Calculated properties

When Sc2IrGa3 (P63/mmc) is calculated with DFT (r2SCAN), the K_0 is 133 GPa. We ran r2SCAN+U+rVV10 on KTiCl3 (P1) and found that its K_0 is 17 GPa.